Calculated properties

DFT-r2SCAN gives the Au-Zn-Ga compound Au2ZnGa2 (P63/mmc, no. 194) a volume-normalized absorption cross section of a small nanosphere in water (400–700 nm) of 12 μm²/μm³ and a volume-normalized absorption cross section of a small nanosphere in water (700–1350 nm) of 4.3 μm²/μm³.

DFT-r2SCAN gives the Sc-Pd-Pt compound ScPd2Pt5 (I4/mmm, no. 139) a volume-normalized absorption cross section of a small nanosphere in water (400–700 nm) of 13 μm²/μm³ and a volume-normalized absorption cross section of a small nanosphere in water (700–1350 nm) of 3.0 μm²/μm³.

DFT-r2SCAN gives Sc6CuZn5 (Cmmm) a volume-normalized absorption cross section of a small nanosphere in water (400–700 nm) of 18 μm²/μm³ and a volume-normalized absorption cross section of a small nanosphere in water (700–1350 nm) of 8.9 μm²/μm³.

DFT-r2SCAN gives the Sm-Os compound Sm3Os (Pnma, no. 62) a volume-normalized absorption cross section of a small nanosphere in water (400–700 nm) of 13 μm²/μm³ and a volume-normalized absorption cross section of a small nanosphere in water (700–1350 nm) of 5.3 μm²/μm³.

DFT-r2SCAN gives the Zr-Zn-Al compound ZrZnAl4 (Cmmm, no. 65) a volume-normalized absorption cross section of a small nanosphere in water (400–700 nm) of 7.9 μm²/μm³ and a volume-normalized absorption cross section of a small nanosphere in water (700–1350 nm) of 3.0 μm²/μm³.

r2SCAN+U gives the copper zinc cobalt oxide Cu3ZnCo4O12 (Im-3, no. 204) a volume-normalized absorption cross section of a small nanosphere in water (400–700 nm) of 8.6 μm²/μm³ and a volume-normalized absorption cross section of a small nanosphere in water (700–1350 nm) of 2.2 μm²/μm³.

DFT-r2SCAN predicts that the ytterbium zinc phosphide YbZn2P2 (P-3m1, no. 164) has a volume-normalized absorption cross section of a small nanosphere in water (400–700 nm) of 5.1 μm²/μm³ and a volume-normalized absorption cross section of a small nanosphere in water (700–1350 nm) of 3.5 μm²/μm³.

DFT-r2SCAN gives AgPoF6 (Fm-3m, no. 225) a volume-normalized absorption cross section of a small nanosphere in water (400–700 nm) of 2.3 μm²/μm³ and a volume-normalized absorption cross section of a small nanosphere in water (700–1350 nm) of 46 μm²/μm³.

DFT-r2SCAN gives the Sc-Ni compound Sc3Ni (Pnma, no. 62) a volume-normalized absorption cross section of a small nanosphere in water (400–700 nm) of 17 μm²/μm³ and a volume-normalized absorption cross section of a small nanosphere in water (700–1350 nm) of 5.0 μm²/μm³.

DFT-r2SCAN predicts that the rubidium manganese ruthenium arsenide RbMnRuAs2 (I-4m2, no. 119) has a volume-normalized absorption cross section of a small nanosphere in water (400–700 nm) of 16 μm²/μm³ and a volume-normalized absorption cross section of a small nanosphere in water (700–1350 nm) of 6.5 μm²/μm³.

DFT-r2SCAN predicts that the Ca-Pd-Ga-Al compound CaPd4Ga2Al (R-3m, no. 166) has a volume-normalized absorption cross section of a small nanosphere in water (400–700 nm) of 34 μm²/μm³ and a volume-normalized absorption cross section of a small nanosphere in water (700–1350 nm) of 4.3 μm²/μm³.

r2SCAN+rVV10 gives carbon (C) (Fmmm, no. 69) a volume-normalized absorption cross section of a small nanosphere in water (400–700 nm) of 10 μm²/μm³ and a volume-normalized absorption cross section of a small nanosphere in water (700–1350 nm) of 5.7 μm²/μm³.

DFT-r2SCAN predicts that the lanthanum aluminum germanide La3Al4Ge4 (C2/m, no. 12) has a volume-normalized absorption cross section of a small nanosphere in water (400–700 nm) of 14 μm²/μm³ and a volume-normalized absorption cross section of a small nanosphere in water (700–1350 nm) of 4.6 μm²/μm³.

DFT-r2SCAN gives HfNi7As2 (I4/mmm) a volume-normalized absorption cross section of a small nanosphere in water (400–700 nm) of 15 μm²/μm³ and a volume-normalized absorption cross section of a small nanosphere in water (700–1350 nm) of 3.9 μm²/μm³.

DFT-r2SCAN predicts that the Hf-Nb-Mn-Co compound HfNbMnCo (F-43m, no. 216) has a volume-normalized absorption cross section of a small nanosphere in water (400–700 nm) of 8.8 μm²/μm³ and a volume-normalized absorption cross section of a small nanosphere in water (700–1350 nm) of 3.9 μm²/μm³.

DFT-r2SCAN predicts that the magnesium rhodium silicide Mg3Rh5Si6 (Pmmn, no. 59) has a volume-normalized absorption cross section of a small nanosphere in water (400–700 nm) of 18 μm²/μm³ and a volume-normalized absorption cross section of a small nanosphere in water (700–1350 nm) of 5.0 μm²/μm³.